{"compound": "CaFAt", "space_group": "P4/nmm", "method": "PET-MAD-S 1.6+D3(BJ) (machine-learned potential)", "volume [Å³/atom]": 25.9}
{"compound": "Al5As2Bi3", "space_group": "R3m, rhombohedral", "method": "DFT-PBEsol", "remark": "without LO-TO splitting", "highest zone-center phonon frequency [cm-1]": 344}
{"compound": "Hg2ZnSe2Te", "space_group": "I-4m2, tetragonal", "method": "DFT-PBEsol", "formation energy [eV/atom]": -0.30}
{"compound": "NaAg3ZrSe4", "space_group": "P-43m, cubic", "system": "(111) plane strained biaxially by -2%", "method": "DFT (r2SCAN)", "volume [Å³/atom]": 27.6}
{"compound": "AsPTe3", "space_group": "P2/m", "method": "PET-MAD-S 1.6+D3(BJ) (machine-learned potential)", "bulk modulus [GPa]": 36}
{"compound": "wolframite-type magnesium molybdate", "space_group": "P2/c, monoclinic", "method": "r²SCAN+D3(BJ)", "remark": "without LO-TO splitting", "highest zone-center phonon frequency [cm-1]": 909}
{"compound": "Rb2MgZnF6", "space_group": "Fm-3m, cubic", "method": "PET-MAD-S 1.6 (machine-learned potential)", "volume [Å³/atom]": 13.6}
{"compound": "CdSnS2", "space_group": "P4/mmm, tetragonal", "method": "MS-PBEl", "volume [Å³/atom]": 22.6}